Calculated properties

TiCoSb(110) (F-43m)/LaLuO3(100) (Pnma); r2SCAN+rVV10 with HSE06 band edges; valence band discontinuity ΔEv (positive if higher in the film) 3.08 eV; conduction band discontinuity ΔEc (positive if higher in the film) -2.08 eV
Cmcm ScGe(111) on C2/c Y2GeO5(20-1); r2SCAN+rVV10 (remark: this method failed a lab check: work of separation); ideal work of separation 1.35 J/m^2
1L-WSi2N4/1L-SnS; r2SCAN+rVV10; binding energy Eb 17.8 meV Å⁻²; interface spacing 3.44 Å; interface dipole (ID) -0.224 eV
Al0.5625Ga0.4375Sb/Al0.3125Ga0.6875Sb heterojunction on a (001) GaSb substrate; HSE06 with spin–orbit coupling; conduction band discontinuity ΔEc (positive if higher in the second layer) -0.138 eV; valence band discontinuity ΔEv (positive if higher in the first layer) -0.110 eV; calculated energy gap of the first layer 1.23 eV; calculated energy gap of the second layer 0.984 eV
Ba2Nb5O9(001) (P4/mmm) deposited on SnTe(100) (Fm-3m); r2SCAN+rVV10; shortest distance across the interface 3.49 Å; dipole-induced potential shift at the interface -1.29 eV
TiSi2(001) (Fddd) contact to Li3Sb(111) (Fm-3m); r2SCAN+rVV10 with HSE06 band edges (remark: this method failed a lab check: a barrier's change between two metals on one substrate); barrier height ΦBn 0.331 eV; barrier height ΦBp 0.697 eV
BaMg2P2(10-11) (P-3m1) deposited on BaMg2Sb2(0001) (P-3m1); r2SCAN+rVV10; ideal work of separation 0.772 J/m^2; shortest distance across the interface 2.50 Å; dipole-induced potential shift at the interface -0.949 eV
GdTaO4(001) (P2/c)/AlGa3N4(010) (Cm) [wurtzite (11-20)]; r2SCAN+rVV10 with HSE06 band edges (remark: 4f levels left out); valence band discontinuity ΔEv (positive if higher in the film) -1.18 eV; conduction band discontinuity ΔEc (positive if higher in the film) 0.690 eV
NiSi2(111) (Fm-3m) contact to NdNbO4(22-1) (C2/c); r2SCAN+rVV10 with HSE06 band edges (remark: this method failed a lab check: a barrier's change between two metals on one substrate; 4f levels left out); barrier height ΦBn 0.951 eV; barrier height ΦBp 4.23 eV
P63/mmc WSe2(0001) on P21/m ZrS3(001); r2SCAN+rVV10; ideal work of separation 0.304 J/m^2; shortest distance across the interface 3.49 Å; dipole-induced potential shift at the interface -0.0232 eV
Zn(0001) (P6_3/mmc) deposited on ZrN(100) (Fm-3m); r2SCAN+rVV10; ideal work of separation 1.50 J/m^2; shortest distance across the interface 2.33 Å; contact potential difference Φ(film) − Φ(substrate) 2.25 eV
GeSe(100) (Pnma)/KErS2(10-14) (R-3m); r2SCAN+rVV10 with HSE06 band edges (remark: 4f levels left out); valence band discontinuity ΔEv (positive if higher in the film) 0.895 eV; conduction band discontinuity ΔEc (positive if higher in the film) -0.972 eV
RuB2(100) (Pmmn) deposited on MgB2(0001) (P6/mmm); r2SCAN+rVV10; ideal work of separation 4.32 J/m^2; shortest distance across the interface 1.67 Å; contact potential difference Φ(film) − Φ(substrate) -0.518 eV
Gd3BiO3(20-1) (C2/m) deposited on Si(111) (Fd-3m), fit 3; r2SCAN+rVV10; ideal work of separation 2.50 J/m^2; shortest distance across the interface 2.58 Å; dipole-induced potential shift at the interface -0.837 eV
MoTeSe on MoTe2; HSE06 with r2SCAN's spin-orbit shift; calculated energy gap of the bottom layer 1.37 eV; calculated energy gap of the top layer 1.59 eV
MgO(100) (Fm-3m)/Ba2In2O5(100) (Ima2); r2SCAN+rVV10 with HSE06 band edges; valence band discontinuity ΔEv (positive if higher in the film) -2.48 eV; conduction band discontinuity ΔEc (positive if higher in the film) 2.04 eV
BaTiO3(010) (Amm2)/CdS(110) (F-43m); r2SCAN+rVV10 with HSE06 band edges; valence band discontinuity ΔEv (positive if higher in the film) -1.06 eV; conduction band discontinuity ΔEc (positive if higher in the film) 0.344 eV
amorphous SiZrO4/4H-SiC; r2SCAN with hybrid band edges (remark: a learned potential made the glass); valence band discontinuity ΔEv (positive if higher in the semiconductor) 2.90 eV
Bi2Se3(0001) (R-3m)/TbVO4(100) (I4_1/amd); r2SCAN+rVV10 with HSE06 band edges (remark: 4f levels left out); valence band discontinuity ΔEv (positive if higher in the film) 2.65 eV; conduction band discontinuity ΔEc (positive if higher in the film) -1.58 eV
1L-ScOBr/1L-SnSe2; r2SCAN+rVV10 with HSE06 band edges; conduction band discontinuity ΔEc (positive if higher in the top layer) 1.77 eV
P63/mmc AuSn(0001) on I41/amd CaCrO4(100); r2SCAN+rVV10; shortest distance across the interface 2.16 Å; dipole-induced potential shift at the interface -0.742 eV
P4/mmm NbRu(110) on Fm-3m Cu(100), fit 3; r2SCAN+rVV10; ideal work of separation 3.93 J/m^2; shortest distance across the interface 2.47 Å; contact potential difference Φ(film) − Φ(substrate) -0.0536 eV
TbAs(100) (Fm-3m) deposited on InGaO3(11-20) (P6_3/mmc); r2SCAN+rVV10 (remark: this method failed a lab check: work of separation); ideal work of separation 2.34 J/m^2
GdTaO4(001) (P2/c) deposited on Cu3VSe4(110) (P-43m); r2SCAN+rVV10; ideal work of separation 0.814 J/m^2; shortest distance across the interface 1.87 Å; dipole-induced potential shift at the interface 0.120 eV